SiN(CH<sub>3</sub>)<sub>2</sub>(ads) + H(ads) → HN(CH<sub>3</sub>)<sub>2</sub>(ads) + Si(ads) on Si-terminated tetragonal WSi<sub>2</sub>(112) by rev-vdW-DF2 (remark: this method missed its lab check; the saddle is only one stage's, and another may be higher; DFT didn't follow the whole path) → transition-state energy relative to the separately adsorbed reactants 1.18 eV
conversion of CH* + O* to OH* + C* on the Ru(10-11) slab by rev-vdW-DF2 (remark: this method missed its lab check) → transition-state energy relative to the separately adsorbed reactants 1.87 eV
the reaction cyclo[C(C)CHCHCHCH]* + O* → cyclo[C(C)CCHCHCH]* + OH* on Ir(211) by rev-vdW-DF2 (remark: this method missed its lab check; the barrier may be too low, as DFT didn't follow the whole path) → transition-state energy relative to the separately adsorbed reactants 1.63 eV
reaction Rh(EtCp)(cod)* + H* → Rh(cod)* + EtCpH* on Rh(111), EtCpH: 1-ethylcyclopentadiene, cod: 1,5-cyclooctadiene by r2SCAN+rVV10//rev-vdW-DF2 (remark: the same calculation in rev-vdW-DF2 missed its lab check; only an estimate, as no saddle converged; the slab's lower magnetic state isn't used; further bonds break past the saddle) → transition-state energy relative to the separately adsorbed reactants 0.93 eV
elementary step NH<sub>3</sub>* + O* ⟶ NH<sub>2</sub>* + OH* on O-precovered Mo(110) at 8.0 O per nm², supercell area of 1.12 nm² by r2SCAN+rVV10//rev-vdW-DF2 (remark: the same calculation in rev-vdW-DF2 missed its lab check on clean surfaces' barriers) → transition-state energy relative to the separately adsorbed reactants 1.05 eV, E<sub>TS</sub> − E(separately adsorbed products) 0.81 eV, TS energy shift, covered minus clean surface, gas-referenced 0.54 eV
reaction TiF4* + Al* → TiF3* + AlF* on Al-terminated γ-TiAl(110) by optB88-vdW//rev-vdW-DF2 (remark: the same calculation in rev-vdW-DF2 missed its lab check; the saddle is only one stage's, and another may be higher; DFT didn't follow the whole path) → transition-state energy relative to the separately adsorbed reactants 0.42 eV
step HF* + O* → OH* + F* on the (0001) facet of Co by RPBE//rev-vdW-DF2 (remark: a lower minimum lies just before the saddle) → transition-state energy relative to the separately adsorbed reactants 0.11 eV
reaction MoO2Cl2* + Si* → MoO2Cl* + SiCl* on Mo/Si-terminated tetragonal MoSi2(110) by RPBE//rev-vdW-DF2 → transition-state energy relative to the separately adsorbed reactants 0.74 eV
AlBr* + H* → Al* + HBr* on Al/Sc-terminated Al<sub>3</sub>Sc(111) by rev-vdW-DF2 (remark: this method missed its lab check; only an estimate, as no saddle converged; the top lies below the separated reactants or products) → transition-state energy relative to the separately adsorbed reactants 1.66 eV
Ti(CH<sub>3</sub>)Cl<sub>3</sub>* + H* → TiCl<sub>3</sub>* + CH<sub>4</sub>* on Si-terminated C54-TiSi<sub>2</sub>(111) by r2SCAN+rVV10//rev-vdW-DF2 (remark: the same calculation in rev-vdW-DF2 missed its lab check) → transition-state energy relative to the separately adsorbed reactants 0.85 eV
SiH<sub>4</sub>* + Cl* -> SiH<sub>3</sub>* + HCl* on W (110) by rev-vdW-DF2 (remark: this method missed its lab check; only an estimate, as no saddle converged) → transition-state energy relative to the separately adsorbed reactants 2.12 eV
reaction Ta(N(CH3)2)* + H* → Ta* + HN(CH3)2* on Al-terminated Al3Ta(110) by r2SCAN+rVV10//rev-vdW-DF2 (remark: the same calculation in rev-vdW-DF2 missed its lab check; the saddle is only one stage's, and another may be higher; DFT didn't follow the whole path) → transition-state energy relative to the separately adsorbed reactants 1.23 eV
surface step HCl* + O* → OH* + Cl* over Al-terminated RuAl(100) by rev-vdW-DF2 (remark: this method missed its lab check) → transition-state energy relative to the separately adsorbed reactants 0.12 eV
reaction Ta(N(CH3)2)5* + H* → Ta(N(CH3)2)4* + HN(CH3)2* on Si-terminated TaSi2(10-12) by RPBE//rev-vdW-DF2 (remark: the saddle is only one stage's, and another may be higher; DFT didn't follow the whole path) → transition-state energy relative to the separately adsorbed reactants 0.54 eV
reaction TiNCl* + H* → TiN* + HCl* on N/Ti-terminated TiN(100) by optB88-vdW//rev-vdW-DF2 (remark: the same calculation in rev-vdW-DF2 missed its lab check; freeing the products takes more than this barrier; a lower minimum lies just before the saddle; only an estimate, as no saddle converged; a reactant or product has no intact minimum) → transition-state energy relative to the separately adsorbed reactants 2.18 eV
the reaction hfac* + NH3* → Hhfac* + NH2* on Cu(111), Hhfac: hexafluoroacetylacetone (enol), hfac: hexafluoroacetylacetonate by rev-vdW-DF2 (remark: this method missed its lab check; a lower minimum lies just before the saddle) → transition-state energy relative to the separately adsorbed reactants 0.82 eV